DFT results

rev-vdW-DF2 predicts that the reaction Ru(tmm)* + O* → Ru(CH2C(CH)CH2)* + OH* on Ru(10-11) (tmm: trimethylenemethane) (remark: this method puts whole depositions too far uphill) has a ΔrE for separately adsorbed species of 0.32 eV.
rev-vdW-DF2 gives the reaction CH2CHCH2* + O* → CH2CHCH* + OH* on Mo(110) (remark: not checked against measurements) a ΔrE for separately adsorbed species of 0.74 eV.
rev-vdW-DF2//r²SCAN+rVV10 predicts that the reaction OH* + MeSO3H → O3SMe* + H2O (MeSO3H = methanesulfonic acid) on methylated amorphous SiO2 (a model of SiOCH), with 2.8 Si-CH3 and 1.4 OH per nm² (1.45 nm² cell) (remark: not checked against measurements; one patch of a glass that a learned potential made; the slab may have a lower form) has a final-state energy with products adsorbed, relative to reactants at infinite separation of -0.56 eV, an overall reaction energy, separated reactants to separated products of -0.19 eV and a desorption energy of the gaseous by-product of 0.38 eV.
r²SCAN+rVV10//rev-vdW-DF2 predicts that conversion of the ring species cyclo[C(CHCH₂)CHCHCHCH]* to cyclo[C(CHCH)CHCHCHCH]* with release of H* onto Rh(211) (remark: not checked against measurements; the slab's lower magnetic state isn't used) has a ΔrE for separately adsorbed species of 0.16 eV.
RPBE//rev-vdW-DF2 gives the reaction hfac* + NH3* → Hhfac* + NH2* on Ir(211) (Hhfac: hexafluoroacetylacetone (enol), hfac: hexafluoroacetylacetonate) (remark: not checked against measurements) a ΔrE for separately adsorbed species of 0.01 eV.